1. Ti-Co-Zn compound Ti3CoZn2 (space group P4/mmm), (101) facet, film thickness 11.5 Å: r²SCAN (remark: doubtful) work function 3.7 eV
2. SnSeTe (110) surface (space group C2/m), film thickness 11.4 Å: HSE12s+SOC (remark: doubtful: this k-mesh is coarse for a metal) work function 4.9 eV
3. CoCuInBi (space group Pmc21), (110) surface, 9.7 Å film: BEEF-vdW work function 4.3 eV
4. La6In2Sb (lanthanum indium antimonide), (10-10)-oriented film, ~8 Å thick, indexed on the ordered crystal's axes: vdW-DF3-opt2 work function 3.4 eV
5. Ni2Si (space group P4/nmm), (100) surface, 15.3 Å film: HSE03 work function 4.8 eV; vs expt.: Ni2Si (Pnma): work function = 4.9 eV
6. Nb-Ru compound Nb2Ru (space group P-3m1), (10-10) facet, film thickness 15.6 Å: PBEsol work function 4.0 eV
7. Cr-Al compound CrAl, (110)-oriented film, ~11 Å thick, outermost Al replaced by In: WC (remark: doubtful) work function 4.4 eV
8. Pt-Sn compound Pt3Sn4 (space group C2/m), (001) facet, film thickness 10.8 Å: HISS work function 4.7 eV
9. La-Ir-Ni compound La2Ir2Ni (space group Immm), (100) facet, film thickness 4.3 Å: r²SCAN work function 2.6 eV
10. Sr3In4Ge2 (strontium indium germanide) (space group C2/m), (010) facet, film thickness 9.2 Å: WC work function 3.4 eV
11. Mg2PdSn2, (101) film, about 9 Å thick (on the ordered crystal's own axes), with Zn for the outermost Mg: HSE06 work function 4.1 eV
12. W2Mo3Se10 (tungsten molybdenum selenide), Ta(Mo) center (site 3 of 3) in a sheet, 11.1% Ta doping: HSE06 (remark: doubtful) work function 5.7 eV
13. Au-Cu compound AuCu8 (space group I4/mmm), (100) facet, film thickness 11.6 Å: r2SCAN+SOC work function 4.3 eV
14. Pd2Ni (space group I4/mmm), (001) surface, 5.4 Å film: r²SCAN work function 4.9 eV
15. TaNi2P2, (11-20) film, about 15 Å thick (on the ordered crystal's own axes): r²SCAN work function 4.8 eV
16. Ca-Mg-Au-Al compound CaMgAuAl (space group C2/m), (110) facet, film thickness 8.1 Å: HSE06 work function 3.9 eV
17. Mg-Sc-Pt-Au compound MgScPtAu (space group F-43m), (110) facet, film thickness 9.2 Å: HSE06 work function 3.9 eV
18. La-Y compound La2Y3 (space group R-3m), (0001) facet, film thickness 14.5 Å: PBEsol work function 3.5 eV
19. Hf5Te4 (hafnium telluride) (space group I4/m), (110) facet, film thickness 15.0 Å: HSE06 work function 3.5 eV
20. Ag5Se (silver selenide) (space group P-62m), (10-10) facet, film thickness 17.5 Å: AM05 work function 4.9 eV
21. In2Ga4Te3S3, Bi(Te) center (next to 3 Ga) in a sheet, 1 out of 9: HSE06 (remark: doubtful: the k-mesh, or the interpolation on it, may be too coarse) work function 5.2 eV
22. Nb-Pd compound Nb2Pd (space group Fmmm), (100) facet, film thickness 9.0 Å: HISS+SOC work function 3.8 eV
23. Y-Rh-Pd compound Y6Rh5Pd (space group Cmmm), (010) facet, film thickness 14.4 Å: HSE06 work function 3.4 eV
24. Fe-Co-Pd compound Fe3Co2Pd (space group P4/mmm), (110) facet, film thickness 7.7 Å: HSE06 work function 4.6 eV